Task: estimate the HSE06 result for magnesium thiochromite (MgCr2S4) (C2/m, no. 12) (temperature: 300, grain: 50) (remark: without scattering by spins).
Answer: κ_L along the highest-κ_L direction (BTE, HSE06, 300 K) 15.49 W/mK, isotropic average of κ_l at room temperature in the absence of isotopic disorder (HSE06 Boltzmann transport calculation) 10.56 W/mK, a-axis lattice thermal conductivity at room temperature (BTE, HSE06) 5.60 W/mK, κ_lat along the b axis at room temperature from the phonon Boltzmann equation in HSE06 15.49 W/mK and lattice part of the thermal conductivity parallel to c at room temperature (Boltzmann transport theory, HSE06 hybrid DFT) 10.81 W/mK

Q: What does HSE06 give for magnesium zirconium trioxide (MgZrO3) (R-3, no. 148) (temperature: 300)?
A: The κ_L along the highest-κ_L direction (BTE, HSE06, 300 K) is 8.46 W/mK, the isotropic average of κ_l at room temperature in the absence of isotopic disorder (HSE06 Boltzmann transport calculation) is 8.58 W/mK, the 4ph share of the total scattering rate of heat-carrying phonons at room temperature (HSE06 phonon BTE) is 4.6 %, the phonon mean free path at which the normalized cumulative κ_L reaches 0.5 (BTE with HSE06, T = 300 K) is 54.4 nm, the a-axis lattice thermal conductivity at room temperature (BTE, HSE06) is 8.46 W/mK and the κ_lat along the b axis at room temperature from the phonon Boltzmann equation in HSE06 is 8.46 W/mK.

Q: What does HSE06 give for monoclinic distrontium silicate (temperature: 300)?
A: The κ_L along the highest-κ_L direction (BTE, HSE06, 300 K) is 2.07 W/mK, the isotropic average of κ_l at room temperature in the absence of isotopic disorder (HSE06 Boltzmann transport calculation) is 1.68 W/mK, the 4ph share of the total scattering rate of heat-carrying phonons at room temperature (HSE06 phonon BTE) is 12.0 %, the phonon mean free path at which the normalized cumulative κ_L reaches 0.5 (BTE with HSE06, T = 300 K) is 12.6 nm, the a-axis lattice thermal conductivity at room temperature (BTE, HSE06) is 1.53 W/mK and the κ_lat along the b axis at room temperature from the phonon Boltzmann equation in HSE06 is 2.07 W/mK.

Q: What does HSE06 give for Mg2Si5N8 (Cc)?
A: The κ_L along the highest-κ_L direction (BTE, HSE06, 300 K) is 13.82 W/mK.

Q: What does HSE06 give for Cu2NiSiO5 (C2/m, no. 12) (temperature: 300) (remark: without scattering by spins)?
A: The κ_L along the highest-κ_L direction (BTE, HSE06, 300 K) is 7.23 W/mK, the isotropic average of κ_l at room temperature in the absence of isotopic disorder (HSE06 Boltzmann transport calculation) is 4.89 W/mK, the a-axis lattice thermal conductivity at room temperature (BTE, HSE06) is 5.18 W/mK, the κ_lat along the b axis at room temperature from the phonon Boltzmann equation in HSE06 is 4.20 W/mK and the lattice part of the thermal conductivity parallel to c at room temperature (Boltzmann transport theory, HSE06 hybrid DFT) is 6.92 W/mK.

Q: What does HSE06 give for Sr3Ga2O6 (I4/mmm)?
A: The κ_L along the highest-κ_L direction (BTE, HSE06, 300 K) is 5.62 W/mK.

Task: estimate the HSE06 result for InAl3P4 (P-43m, no. 215) (temperature: 300, grain: 2).
Answer: κ_L along the highest-κ_L direction (BTE, HSE06, 300 K) 36.27 W/mK, isotropic average of κ_l at room temperature in the absence of isotopic disorder (HSE06 Boltzmann transport calculation) 36.39 W/mK, 4ph share of the total scattering rate of heat-carrying phonons at room temperature (HSE06 phonon BTE) 6.4 %, phonon mean free path at which the normalized cumulative κ_L reaches 0.5 (BTE with HSE06, T = 300 K) 206.4 nm, a-axis lattice thermal conductivity at room temperature (BTE, HSE06) 36.27 W/mK and κ_lat along the b axis at room temperature from the phonon Boltzmann equation in HSE06 36.27 W/mK

Q: What does HSE06 give for ZnH3CPO4 (R-3, no. 148)?
A: The κ_L along the highest-κ_L direction (BTE, HSE06, 300 K) is 2.35 W/mK.